Task: estimate the GGA-PBEsol result for a Sc2PAs(11-20) slab (space group #166) (5.6-Å-thick slab).
Answer: work function φ 4.2 eV